r²SCAN+rVV10 run on amorphous HfO2 with F (rearranged, 3.3 O replaced per nm², 2 F added per O removed), reaction O(surface) + 2 HF(g) → 2 F(surface) + H2O(g), A = 1.20 nm² per surface cell (remark: not checked against measurements; a rebuilt layer, which a real surface needn't reach; one patch of a glass that a learned potential made; the slab may be too thin) finished: mean energy change of the reaction on going from zero to this coverage = -1.69 eV, mean ΔE_rxn from 2.5 nm⁻² up to this coverage = -1.70 eV